Computed values

We ran rVV10 on PdSnSe4 [C2/m] and found that its bulk modulus is 46 GPa.

We ran GGA-PBEsol on BaRhIrSn2 [I-4m2, no. 119] and found that its bulk modulus is 78 GPa.

When Al6P5As [C222, no. 21] is calculated with GGA-PBEsol, the bulk modulus is 84 GPa.

We ran MACE-MPA-0 (machine-learned potential) on ordered Ir2Si0.25Ge0.75 [Pm, no. 6] and found that its bulk modulus is 333 GPa.

We ran PET-OMat-S (machine-learned potential) on BaGaGeSb3 [P21/m, no. 11] and found that its bulk modulus is 28 GPa.

We ran SevenNet-l3i5 (machine-learned potential) on Ba2Zn [I4/mcm] and found that its bulk modulus is 18 GPa.

When RuSnPb7 [P-6] is calculated with GGA-PBEsol, the bulk modulus is 51 GPa.

We ran GGA-PBEsol on MgNi2In4 [R-3m, no. 166] and found that its bulk modulus is 68 GPa.